DFT results

Si on C's site near the interface of nitrided SiO2 on 4H-SiC(11-20) (3.8 Å into the 4H-SiC from interface 2, at a site bonded to 4 Si) was studied in HISS (remark: one site in one model; shallow levels aren't counted), where its stable charge with the Fermi level at the VBM of 4H-SiC equals 2 e and its stable charge with the Fermi level at the CBM of 4H-SiC equals 0.00 e.